DFT results

Formula; Case; Theory; Remark; Result
a-InGaO (In:Ga = 1:5); "Ga atom (bonded to 5 O; 3.66 Å from the defect) at interstitial H (charge -1; as H on metal; nearest metals Ga at 1.5 Å, Ga at 3.0 Å, Ga at 3.0 Å, Ga at 3.2 Å and Ga at 3.3 Å)"; r2SCAN meta-GGA; "such values missed their lab check; a learned potential made the glass; usually not the lowest form at this charge"; "quadrupole interaction constant C_Q of the ⁷¹Ga nucleus 16.2 MHz; electric-field-gradient (EFG) asymmetry η 0.21"
a-GaZnO (Ga:Zn = 1:1); "Ga atom (bonded to 4 O; 3.73 Å from the defect) at an O vacancy (charge 0; the missing O was bonded to 2 Ga and 1 Zn; nearest metals Ga at 1.5 Å, Ga at 1.7 Å, Ga at 3.5 Å, Ga at 3.6 Å and Zn at 3.6 Å)"; HSE06 on r2SCAN geometries; "such values missed their lab check; a learned potential made the glass; includes a lasting rearrangement of the glass"; quadrupole interaction constant C_Q of the ⁷¹Ga nucleus 14.4 MHz
amorphous phase of In-Ga-Zn-O with 2:3:1 cation stoichiometry; "Ga atom (bonded to 4 O; 2.70 Å from the defect) at an O vacancy (charge 0; the missing O was bonded to 2 In, 1 Ga and 1 Zn; nearest metals Zn at 1.4 Å, In at 1.8 Å, In at 2.3 Å, Ga at 2.7 Å and Ga at 3.8 Å)"; r2SCAN meta-GGA; "such values missed their lab check; a learned potential made the glass"; "quadrupole interaction constant C_Q of the ⁷¹Ga nucleus 14.1 MHz; electric-field-gradient (EFG) asymmetry η 0.46"
amorphous phase of In-Ga-Zn-O with 1:2:1 cation stoichiometry; "Ga atom (with a share of the trapped electrons; neighbours O at 1.84, 1.85 and 2.04 Å; nearest metal In at 2.71 Å; 2.52 Å from the defect) at interstitial H (charge -1; as a hydroxyl; nearest metals Ga at 2.4 Å, Ga at 2.5 Å, In at 3.1 Å, Ga at 3.3 Å and Ga at 3.3 Å)"; r2SCAN meta-GGA; "such values missed their lab check; a learned potential made the glass; metals trap two of the electrons, and in HSE06 such forms are almost never as stable as charge +1; includes a lasting rearrangement of the glass"; "quadrupole interaction constant C_Q of the ⁷¹Ga nucleus 27.3 MHz; electric-field-gradient (EFG) asymmetry η 0.55"
amorphous Ga-Zn oxide (Ga:Zn = 1:5); "Ga atom (bonded to 4 O; 2.34 Å from the defect) at interstitial H (charge -1; as a hydroxyl; nearest metals Ga at 2.3 Å, Zn at 2.6 Å, Zn at 2.7 Å, Ga at 2.7 Å and Ga at 3.4 Å)"; LAK on r2SCAN geometries; "such values missed their lab check; a learned potential made the glass; metals trap two of the electrons, and in HSE06 such forms are almost never as stable as charge +1"; quadrupole interaction constant C_Q of the ⁷¹Ga nucleus -13.4 MHz
amorphous In-Ga-Zn oxide (In:Ga:Zn = 1:4:1); "Ga atom (bonded to 5 O; 3.52 Å from the defect) at interstitial H (charge +1; as a hydroxyl; nearest metals Ga at 2.2 Å, Zn at 2.4 Å, Ga at 2.7 Å, In at 2.8 Å and In at 2.9 Å)"; r2SCAN meta-GGA; "such values missed their lab check; a learned potential made the glass"; "quadrupole interaction constant C_Q of the ⁷¹Ga nucleus -11.3 MHz; electric-field-gradient (EFG) asymmetry η 0.25"
non-crystalline Ga2O3; Ga atom (bonded to 5 O at 1.86 to 2.05 Å), defect-free, quenched sample 8; LAK on r2SCAN geometries; "such values missed their lab check; a learned potential made the glass; the sign means little, as η is near 1"; quadrupole interaction constant C_Q of the ⁷¹Ga nucleus 9.4 MHz
amorphous InGaZnO4 (cooled at 3 K/ps); "Ga atom (bonded to 4 O; 3.83 Å from the defect) at an O vacancy holding one H (charge -1; as H on metal; the missing O was bonded to 2 In and 1 Zn; nearest metals In at 1.8 Å, In at 1.9 Å, Zn at 2.2 Å, Ga at 3.3 Å and Zn at 3.5 Å)"; LAK on r2SCAN geometries; "such values missed their lab check; a learned potential made the glass; it may ionize in a larger cell; metals trap two of the electrons, and in HSE06 such forms are almost never as stable as charge +1"; quadrupole interaction constant C_Q of the ⁷¹Ga nucleus -26.1 MHz